Simulation summary

When Fe6CoGe in P4/mmm is calculated with optB86b-vdW, the density of states within about 0.4 eV of the Fermi energy is 0.896 states/eV per atom, the spin polarization P close to the Fermi level is -18.85 % and the maximum local spin moment is 2.334 μB. We ran DFT (PBEsol) on a neutral Al monovacancy (VAl) (next to 8 Al, 1 Ca and 5 Ni) in Al7Ni5Ca in Imm2 (relative to the pure elements, supercell of 26 atoms) and found that its defect formation energy is 2.32 eV.